Calculations on Ga2In2SSe3 in P3m1 (+1% biaxial strain in the (0001) plane) with HSE06@PBE yield a calculated direct gap Eg,dir of 1.097 eV. Calculations on stannite-type Cu2FeSe4Sn (+1.5% biaxial strain in the (001) plane) with DFT (PBEsol) yield a net spin moment of 0.00 Bohr magnetons per atom.